Calculated properties

formula & space group & case & expt. & theory & remark & result \\
\hline
Sn5S2SeTe2 & I4mm & - & - & LAK & doubtful & absorption edge at α = 10 μm⁻¹ 0.844 eV \\
BiCu$_{2}$LaO$_{2}$Se$_{2}$ & Cmm2, #35 & with the lattice vectors of LaCu$_{2}$BiO$_{2}$Te$_{2}$ & - & r2SCAN & - & absorption edge at α = 10 μm⁻¹ 1.575 eV; reflectance at 589 nm 31.96 %; real part of the complex refractive index at 589 nm 3.230; Im(ñ) at 589 nm 1.047; real part of the complex refractive index at 193 nm 1.923; Im(ñ) at 193 nm 1.795 \\
Al$_{2}$Ga$_{2}$MgO$_{8}$Zn & Imm2, #44 & biaxially strained by -1% in the (001) plane & - & mTASK & - & absorption edge at α = 10 μm⁻¹ 6.693 eV; reflectance at 589 nm 6.248 %; real part of the complex refractive index at 589 nm 1.667; Im(ñ) at 589 nm 0.000; real part of the complex refractive index at 193 nm 1.876; Im(ñ) at 193 nm 0.121 \\
SeO2 & P42/mbc & - & refractive index 1.76 (at 589 nm) & M11-L & - & absorption edge at α = 10 μm⁻¹ 4.636 eV; reflectance at 589 nm 12.29 %; real part of the complex refractive index at 589 nm 2.079; Im(ñ) at 589 nm 0.000; real part of the complex refractive index at 193 nm 1.959; Im(ñ) at 193 nm 1.220 \\
BiO$_{4}$Sc & Cmmm, #65 & biaxially strained by +1% in the (010) plane & - & WC & - & absorption edge at α = 10 μm⁻¹ 2.304 eV; reflectance at 589 nm 20.56 %; real part of the complex refractive index at 589 nm 2.583; Im(ñ) at 589 nm 0.410; real part of the complex refractive index at 193 nm 2.168; Im(ñ) at 193 nm 1.435 \\
Lu$_{2}$Se$_{3}$ & R$\bar{3}$m, #166 & with the lattice vectors of Lu$_{2}$S$_{3}$ & - & r2SCAN+D3(BJ) & - & absorption edge at α = 10 μm⁻¹ 2.559 eV; reflectance at 589 nm 28.83 %; real part of the complex refractive index at 589 nm 3.303; Im(ñ) at 589 nm 0.215; real part of the complex refractive index at 193 nm 2.273; Im(ñ) at 193 nm 1.641 \\
C$_{3}$H$_{3}$BrO$_{2}$ & Cmc2$_{1}$, #36 & P = 2 GPa & - & rVV10 & - & absorption edge at α = 10 μm⁻¹ 2.670 eV; reflectance at 589 nm 15.89 %; real part of the complex refractive index at 589 nm 2.326; Im(ñ) at 589 nm 0.000; real part of the complex refractive index at 193 nm 1.658; Im(ñ) at 193 nm 0.375 \\
Ca$_{3}$PSb & Pmmn, #59 & - & - & PBEsol+D3(BJ) & - & absorption edge at α = 10 μm⁻¹ 1.616 eV; reflectance at 589 nm 41.04 %; real part of the complex refractive index at 589 nm 4.081; Im(ñ) at 589 nm 1.368; real part of the complex refractive index at 193 nm 1.132; Im(ñ) at 193 nm 1.763 \\
HfPtSSe$_{3}$ & Cm, #8 & - & - & HSE06+D3 & - & absorption edge at α = 10 μm⁻¹ 1.905 eV; reflectance at 589 nm 37.59 %; real part of the complex refractive index at 589 nm 3.933; Im(ñ) at 589 nm 0.934; real part of the complex refractive index at 193 nm 2.343; Im(ñ) at 193 nm 1.570 \\
Cu$_{2}$PbSiTe$_{4}$ & I222, #23 & with the lattice vectors of BaCu$_{2}$SiTe$_{4}$ & - & PBEsol & - & absorption edge at α = 10 μm⁻¹ 1.284 eV; reflectance at 589 nm 46.21 %; real part of the complex refractive index at 589 nm 4.011; Im(ñ) at 589 nm 2.172; real part of the complex refractive index at 193 nm 1.237; Im(ñ) at 193 nm 1.968 \\
Br$_{4}$I$_{2}$K$_{2}$Ti & C2/m, #12 & - & - & DD-r2SCANH & - & absorption edge at α = 10 μm⁻¹ 3.304 eV; reflectance at 589 nm 12.40 %; real part of the complex refractive index at 589 nm 2.087; Im(ñ) at 589 nm 0.000; real part of the complex refractive index at 193 nm 1.664; Im(ñ) at 193 nm 0.266 \\
LiGaS2 & I-42d & - & - & PBEsol & - & absorption edge at α = 10 μm⁻¹ 3.583 eV; reflectance at 589 nm 18.69 %; real part of the complex refractive index at 589 nm 2.523; Im(ñ) at 589 nm 0.000; real part of the complex refractive index at 193 nm 2.277; Im(ñ) at 193 nm 1.724 \\
Kr & P6$_{3}$/mmc, #194 & - & Kr (solid, Fm-3m): refractive index 1.367 (at 589 nm, 67 K) & GW (G₀W₀@HSE06) & - & absorption edge at α = 10 μm⁻¹ 12.10 eV; reflectance at 589 nm 2.376 %; real part of the complex refractive index at 589 nm 1.365; Im(ñ) at 589 nm 0.000; real part of the complex refractive index at 193 nm 1.410; Im(ñ) at 193 nm 0.000 \\
Ba$_{2}$GeO$_{6}$Ti & P4/mmm, #123 & - & - & PBEsol & - & absorption edge at α = 10 μm⁻¹ 3.039 eV; reflectance at 589 nm 20.50 %; real part of the complex refractive index at 589 nm 2.655; Im(ñ) at 589 nm 0.000; real part of the complex refractive index at 193 nm 2.354; Im(ñ) at 193 nm 0.558 \\
Se$_{2}$Si & P$\bar{3}$m1, #164 & - & - & LDA & - & absorption edge at α = 10 μm⁻¹ 1.839 eV; reflectance at 589 nm 34.04 %; real part of the complex refractive index at 589 nm 3.691; Im(ñ) at 589 nm 0.615; real part of the complex refractive index at 193 nm 1.928; Im(ñ) at 193 nm 2.772 \\
As$_{2}$Ca$_{2}$O$_{7}$ & P$\bar{1}$, #2 & - & - & r2SCAN & - & absorption edge at α = 10 μm⁻¹ 5.400 eV; reflectance at 589 nm 7.574 %; real part of the complex refractive index at 589 nm 1.759; Im(ñ) at 589 nm 0.000; real part of the complex refractive index at 193 nm 2.046; Im(ñ) at 193 nm 0.369 \\
CsKSe & P4/nmm, #129 & with the lattice vectors of CsTlSe & - & SCAN & - & absorption edge at α = 10 μm⁻¹ 3.606 eV; reflectance at 589 nm 12.36 %; real part of the complex refractive index at 589 nm 2.084; Im(ñ) at 589 nm 0.000; real part of the complex refractive index at 193 nm 1.274; Im(ñ) at 193 nm 1.081 \\
PbSe$_{2}$Zn & Pmc2$_{1}$, #26 & - & - & SCAN0 & - & absorption edge at α = 10 μm⁻¹ 3.662 eV; reflectance at 589 nm 20.33 %; real part of the complex refractive index at 589 nm 2.642; Im(ñ) at 589 nm 0.000; real part of the complex refractive index at 193 nm 1.826; Im(ñ) at 193 nm 2.019 \\
NaAgC2N2 & R-3m & - & - & HSE06 & - & absorption edge at α = 10 μm⁻¹ 3.797 eV; reflectance at 589 nm 8.497 %; real part of the complex refractive index at 589 nm 1.823; Im(ñ) at 589 nm 0.000; real part of the complex refractive index at 193 nm 1.944; Im(ñ) at 193 nm 0.503 \\
ilmenite O$_{3}$SnZn & - & under +2.25% shear between [11$\bar{2}$0] and [0001] & - & B3LYP & - & absorption edge at α = 10 μm⁻¹ 4.776 eV; reflectance at 589 nm 10.19 %; real part of the complex refractive index at 589 nm 1.938; Im(ñ) at 589 nm 0.000; real part of the complex refractive index at 193 nm 2.171; Im(ñ) at 193 nm 0.384 \\
4H-Ge & - & under +3% shear between [11$\bar{2}$0] and [1$\bar{1}$00] & unstrained Ge (Fd-3m): refractive index 4.05 (at 3000 nm, 293 K) & r2SCAN & - & absorption edge at α = 10 μm⁻¹ 1.777 eV; Im(ñ) at 589 nm 1.200; real part of the complex refractive index at 193 nm 1.028; Im(ñ) at 193 nm 2.732 \\
CaO$_{3}$Ti & P4/mbm, #127 & - & CaO3Ti (perovskite, Pnma): refractive index 2.34 (at 589 nm) & N12-SX & - & absorption edge at α = 10 μm⁻¹ 4.175 eV; reflectance at 589 nm 15.46 %; real part of the complex refractive index at 589 nm 2.296; Im(ñ) at 589 nm 0.000; real part of the complex refractive index at 193 nm 1.752; Im(ñ) at 193 nm 1.541 \\
AlBiSe & Pnma, #62 & - & - & r2SCAN & - & absorption edge at α = 10 μm⁻¹ 2.303 eV; reflectance at 589 nm 33.55 %; real part of the complex refractive index at 193 nm 1.337; Im(ñ) at 193 nm 2.035 \\
Al$_{6}$GaN$_{8}$Sc & P3m1, #156 & - & - & DD-RSH-CAM & - & absorption edge at α = 10 μm⁻¹ 5.860 eV; reflectance at 589 nm 11.70 %; real part of the complex refractive index at 589 nm 2.040; Im(ñ) at 589 nm 0.000; real part of the complex refractive index at 193 nm 2.479; Im(ñ) at 193 nm 0.363 \\
GeRhS & P2$_{1}$/c, #14 & with the lattice vectors of RhSnS & - & HSE06 & - & absorption edge at α = 10 μm⁻¹ 0.853 eV; reflectance at 589 nm 48.57 %; real part of the complex refractive index at 589 nm 4.484; Im(ñ) at 589 nm 2.192; real part of the complex refractive index at 193 nm 1.233; Im(ñ) at 193 nm 2.046 \\
Li$_{9}$NS$_{3}$ & Pm$\bar{3}$m, #221 & - & - & HSEsol & - & absorption edge at α = 10 μm⁻¹ 5.041 eV; reflectance at 589 nm 12.39 %; real part of the complex refractive index at 589 nm 2.087; Im(ñ) at 589 nm 0.000; real part of the complex refractive index at 193 nm 2.969; Im(ñ) at 193 nm 0.720 \\
CaSbO3 & R-3 & - & - & PBE0 & - & absorption edge at α = 10 μm⁻¹ 3.854 eV; reflectance at 589 nm 13.78 %; real part of the complex refractive index at 589 nm 2.180; Im(ñ) at 589 nm 0.000; real part of the complex refractive index at 193 nm 2.410; Im(ñ) at 193 nm 0.638 \\
Bi4Ti3O12 & I4/mmm & at 7.5 GPa & Bi4Ti3O12 (phase not stated) at ambient pressure: refractive index 2.6725 (at 589 nm) & r2SCAN & - & absorption edge at α = 10 μm⁻¹ 3.651 eV; reflectance at 589 nm 22.29 %; real part of the complex refractive index at 589 nm 2.789; Im(ñ) at 589 nm 0.000; real part of the complex refractive index at 193 nm 2.513; Im(ñ) at 193 nm 1.862 \\
2H-Se$_{2}$W & - & - & refractive index 4.5 (at 589 nm, only one index listed) & rev-vdW-DF2 & - & absorption edge at α = 10 μm⁻¹ 1.822 eV; reflectance at 589 nm 44.19 %; real part of the complex refractive index at 589 nm 4.771; Im(ñ) at 589 nm 0.945; real part of the complex refractive index at 193 nm 1.651; Im(ñ) at 193 nm 2.379 \\
Ga$_{2}$S$_{2}$SeTeZn & P1, #1 & - & - & SCAN+rVV10 & - & absorption edge at α = 10 μm⁻¹ 2.720 eV; reflectance at 589 nm 25.92 %; real part of the complex refractive index at 589 nm 3.070; Im(ñ) at 589 nm 0.107; real part of the complex refractive index at 193 nm 2.117; Im(ñ) at 193 nm 2.155 \\
ordered Hf$_{0.25}$Zr$_{0.75}$O$_{2}$ & I$\bar{4}$2m, #121 & biaxially strained by +1.5% in the (100) plane & - & PBEsol & - & absorption edge at α = 10 μm⁻¹ 4.486 eV; reflectance at 589 nm 17.52 %; real part of the complex refractive index at 589 nm 2.440; Im(ñ) at 589 nm 0.000; real part of the complex refractive index at 193 nm 2.764; Im(ñ) at 193 nm 1.111 \\
rhombohedral S & R$\bar{3}$, #148 & biaxially strained by -1.5% in the (11$\bar{2}$0) plane & unstrained S (orthorhombic sulphur, Fddd): refractive index 2.077 (single crystal, at 589 nm, mean of the principal indices) & HSE06+D3 & - & absorption edge at α = 10 μm⁻¹ 4.318 eV; reflectance at 589 nm 14.23 %; real part of the complex refractive index at 589 nm 2.212; Im(ñ) at 589 nm 0.000; real part of the complex refractive index at 193 nm 2.043; Im(ñ) at 193 nm 0.919 \\